r2SCAN+D3(BJ) run on GaSe, sheet finished: length of lattice vector a = 3.752 Å, mean nearest-neighbor separation = 2.446 Å, thickness d from the bottommost to the topmost atom = 4.755 Å
PBE+D3(BJ) run on SiSSe, sheet, 2L, parallel, top-layer Se over bottom-layer S finished: length of lattice vector a = 3.370 Å, mean nearest-neighbor separation = 2.372 Å, thickness d from the bottommost to the topmost atom = 9.262 Å, distance between the centres of the two layers = 6.499 Å
r2SCAN+D3(BJ) run on CdBr2, sheet, 180°-twisted bilayer with Br directly above non-interfacial Br finished: length of lattice vector a = 3.988 Å, mean nearest-neighbor separation = 2.785 Å, thickness d from the bottommost to the topmost atom = 9.461 Å, distance between the centres of the two layers = 6.324 Å
PBE+D3(BJ) run on trigonal Zr2SeTe3 (P3m1, no. 156) finished: length of lattice vector a = 3.832 Å, cell parameter along the c axis = 12.90 Å, crystallographic density Dx = 6.521 g/cm^3, mean nearest-neighbor separation = 2.820 Å, mean bond length at the Zr site for 6-fold coordination = 2.838 Å
PBE+D3(BJ) run on PtSSe, sheet, 180°-twisted bilayer, S-on-Pt stacking finished: length of lattice vector a = 3.628 Å, mean nearest-neighbor separation = 2.445 Å, thickness d from the bottommost to the topmost atom = 7.763 Å, distance between the centres of the two layers = 5.194 Å
PBE+D3(BJ) run on GeSSe, sheet, two layers, parallel, Se over Ge finished: length of lattice vector a = 3.494 Å, mean nearest-neighbor separation = 2.478 Å, thickness d from the bottommost to the topmost atom = 8.919 Å, distance between the centres of the two layers = 5.986 Å
GGA-PBE run on tausonite (TiSrO3) finished: length of lattice vector a = 3.938 Å, crystallographic density Dx = 4.989 g/cm^3, mean nearest-neighbor separation = 2.132 Å, mean bond length at the Ti site for 6-fold coordination = 1.969 Å; vs measured: a = 3.905 Å (perovskite, 298 K), density = 5.11 g/cm³ (cubic)
GGA-PBEsol run on fcc Ni finished: length of lattice vector a = 3.462 Å, crystallographic density Dx = 9.396 g/cm^3, mean nearest-neighbor separation = 2.448 Å, mean bond length at the Ni site for 12-fold coordination = 2.448 Å; vs measured: a = 3.524 Å (fcc), density = 8.9 g/cm³ (fibre)
PBE+D3(BJ) run on InTe, sheet, 180°-twisted bilayer, Te-on-In stacking finished: length of lattice vector a = 4.304 Å, mean nearest-neighbor separation = 2.824 Å, thickness d from the bottommost to the topmost atom = 14.42 Å, distance between the centres of the two layers = 8.803 Å
PBE+D3(BJ) run on WSSe, sheet finished: length of lattice vector a = 3.222 Å, mean nearest-neighbor separation = 2.456 Å, thickness d from the bottommost to the topmost atom = 3.264 Å
PBE+D3(BJ) run on VSSe, sheet (remark: doubtful) finished: length of lattice vector a = 3.218 Å, mean nearest-neighbor separation = 2.387 Å, thickness d from the bottommost to the topmost atom = 3.067 Å
GGA-PBEsol run on trigonal GaInSb2 (P3m1, no. 156) finished: length of lattice vector a = 4.453 Å, cell parameter along the c axis = 7.349 Å, crystallographic density Dx = 5.632 g/cm^3, mean nearest-neighbor separation = 2.697 Å, mean bond length at the In site for 4-fold coordination = 2.788 Å
r2SCAN+D3(BJ) run on CoO2, sheet finished: length of lattice vector a = 2.777 Å, mean nearest-neighbor separation = 1.857 Å, thickness d from the bottommost to the topmost atom = 1.873 Å
r²SCAN run on trigonal Ga4SbAs3 (P3m1, no. 156) finished: length of lattice vector a = 4.080 Å, cell parameter along the c axis = 13.47 Å, crystallographic density Dx = 5.350 g/cm^3, mean nearest-neighbor separation = 2.480 Å, mean bond length at the Ga site for 4-fold coordination = 2.509 Å
GGA-PBE run on hexagonal ZnHgSe2 (P63mc, no. 186) finished: length of lattice vector a = 4.228 Å, cell parameter along the c axis = 13.99 Å, crystallographic density Dx = 6.497 g/cm^3, mean nearest-neighbor separation = 2.549 Å, mean bond length at the Hg site for 4-fold coordination = 2.676 Å
PBE+D3(BJ) run on AlInO3, sheet finished: length of lattice vector a = 3.120 Å, mean nearest-neighbor separation = 1.979 Å, thickness d from the bottommost to the topmost atom = 4.836 Å